amorphous In-Ga-Zn oxide (In:Ga:Zn = 3:2:1), In atom (bonded to 5 O; 3.77 Å from the defect) at an O vacancy (charge +2; the missing O was bonded to 1 In, 1 Ga and 2 Zn; nearest metals Ga at 2.3 Å, Zn at 2.3 Å, Zn at 2.5 Å, In at 2.6 Å and Zn at 3.1 Å) | LAK on r2SCAN geometries (remark: such values missed their lab check, which had only other elements; a learned potential made the glass; the sign means little, as η is near 1) | quadrupole coupling C_Q of ¹¹⁵In: 290 MHz
amorphous InZnO_x (In/Zn = 5/1), In atom (with a share of the trapped electrons; neighbours O at 2.11, 2.16, 2.34 and 2.53 Å; nearest metal In at 3.01 Å; 1.76 Å from the defect) at an O vacancy (charge 0; the missing O was bonded to 3 In; nearest metals In at 1.8 Å, In at 1.9 Å, In at 2.4 Å, Zn at 3.0 Å and In at 3.8 Å) | HSE06 on r2SCAN geometries (remark: such values missed their lab check, which had only other elements; a learned potential made the glass; the sign means little, as η is near 1) | quadrupole coupling C_Q of ¹¹⁵In: -314 MHz | field-gradient asymmetry η: 0.89
amorphous In-Zn oxide (In:Zn = 2:1), In atom (with a share of the trapped electrons; neighbours O at 2.05, 2.12 and 2.35 Å; nearest metal In at 2.77 Å; 2.67 Å from the defect) at interstitial H (charge -1; as a hydroxyl; nearest metals Zn at 2.4 Å, Zn at 2.5 Å, In at 2.7 Å, In at 2.8 Å and In at 3.0 Å) | r²SCAN (remark: such values missed their lab check, which had only other elements; a learned potential made the glass; metals trap two of the electrons, and in HSE06 such forms are almost never as stable as charge +1; includes a lasting rearrangement of the glass) | quadrupole coupling C_Q of ¹¹⁵In: -440 MHz | field-gradient asymmetry η: 0.74
amorphous InGaO_x (In/Ga = 3/1), In atom (bonded to 6 O; 3.92 Å from the defect) at an O vacancy holding one H (charge +1; as H on metal; the missing O was bonded to 3 In and 1 Ga; nearest metals In at 2.0 Å, In at 2.1 Å, Ga at 2.1 Å, In at 2.7 Å and Ga at 3.7 Å) | LAK on r2SCAN geometries (remark: such values missed their lab check, which had only other elements; a learned potential made the glass; the sign means little, as η is near 1) | quadrupole coupling C_Q of ¹¹⁵In: -175 MHz
amorphous mixed oxide of indium, gallium and zinc in the atomic proportions 4:1:1, In atom (bonded to 5 O at 2.07 to 2.33 Å), undefected host, quenched structure no. 7 | r²SCAN (remark: such values missed their lab check, which had only other elements; a learned potential made the glass) | quadrupole coupling C_Q of ¹¹⁵In: 81 MHz | field-gradient asymmetry η: 0.24
amorphous InGaO_x (In/Ga = 2/1), In atom (bonded to 5 O at 2.08 to 2.18 Å), undefected host, quenched structure no. 3 | r²SCAN (remark: such values missed their lab check, which had only other elements; a learned potential made the glass) | quadrupole coupling C_Q of ¹¹⁵In: 227 MHz | field-gradient asymmetry η: 0.06
a-In2O3, In atom (with a share of the trapped electrons; neighbours O at 2.14, 2.20, 2.20, 2.28 and 2.30 Å; nearest metal In at 3.14 Å; 2.22 Å from the defect) at an O vacancy (charge 0; the missing O was bonded to 4 In; nearest metals In at 2.0 Å, In at 2.2 Å, In at 2.5 Å, In at 2.5 Å and In at 3.4 Å) | r²SCAN (remark: such values missed their lab check, which had only other elements; a learned potential made the glass; it may ionize in a larger cell; the sign means little, as η is near 1) | quadrupole coupling C_Q of ¹¹⁵In: -141 MHz | field-gradient asymmetry η: 0.93
amorphous In-Ga-Zn oxide (In:Ga:Zn = 10:1:1), In atom (bonded to 5 O at 2.07 to 2.56 Å), defect-free, quenched sample 5 | HSE06 on r2SCAN geometries (remark: such values missed their lab check, which had only other elements; a learned potential made the glass) | quadrupole coupling C_Q of ¹¹⁵In: 249 MHz
amorphous mixed oxide of indium, gallium and zinc in the atomic proportions 2:1:3, In atom (bonded to 5 O at 2.09 to 2.17 Å), undefected host, quenched structure no. 7 | r²SCAN (remark: such values missed their lab check, which had only other elements; a learned potential made the glass) | quadrupole coupling C_Q of ¹¹⁵In: 251 MHz | field-gradient asymmetry η: 0.57
amorphous InGaO_x (In/Ga = 1/2), In atom (with a share of the trapped electrons; neighbours O at 2.12, 2.14, 2.20 and 2.27 Å; nearest metal In at 2.78 Å; 6.19 Å from the defect) at interstitial H (charge -1; as a hydroxyl; nearest metals Ga at 2.3 Å, Ga at 2.5 Å, Ga at 2.5 Å, Ga at 2.6 Å and In at 3.0 Å) | LAK on r2SCAN geometries (remark: such values missed their lab check, which had only other elements; a learned potential made the glass; metals trap two of the electrons, and in HSE06 such forms are almost never as stable as charge +1; includes a lasting rearrangement of the glass) | quadrupole coupling C_Q of ¹¹⁵In: -273 MHz | field-gradient asymmetry η: 0.59
amorphous InZnO_x (In/Zn = 1/2), In atom (bonded to 5 O at 2.10 to 2.24 Å), undefected host, quenched structure no. 6 | HSE06 on r2SCAN geometries (remark: such values missed their lab check, which had only other elements; a learned potential made the glass) | quadrupole coupling C_Q of ¹¹⁵In: 166 MHz
amorphous mixed oxide of indium, gallium and zinc in the atomic proportions 5:1:3, In atom (bonded to 5 O at 2.05 to 2.38 Å), undefected host, quenched structure no. 5 | HSE06 on r2SCAN geometries (remark: such values missed their lab check, which had only other elements; a learned potential made the glass; the sign means little, as η is near 1) | quadrupole coupling C_Q of ¹¹⁵In: -263 MHz
amorphous mixed oxide of indium, gallium and zinc in the atomic proportions 3:1:1, In atom (with a share of the trapped electrons; neighbours O at 2.06, 2.20, 2.27 and 2.40 Å; nearest metal Zn at 2.57 Å; 1.93 Å from the defect) at an O vacancy (charge 0; the missing O was bonded to 2 In and 2 Zn; nearest metals Zn at 1.5 Å, In at 1.9 Å, In at 2.3 Å, Zn at 2.3 Å and Zn at 3.5 Å) | r²SCAN (remark: such values missed their lab check, which had only other elements; a learned potential made the glass; it may ionize in a larger cell) | quadrupole coupling C_Q of ¹¹⁵In: -382 MHz | field-gradient asymmetry η: 0.68
amorphous InGaO_x (In/Ga = 1/1), In atom (bonded to 5 O; 3.03 Å from the defect) at interstitial H (charge -1; as H on metal; nearest metals Ga at 1.8 Å, In at 2.1 Å, In at 2.3 Å, In at 3.0 Å and Ga at 3.3 Å) | r²SCAN (remark: such values missed their lab check, which had only other elements; a learned potential made the glass; usually not the lowest form at this charge) | quadrupole coupling C_Q of ¹¹⁵In: 291 MHz | field-gradient asymmetry η: 0.61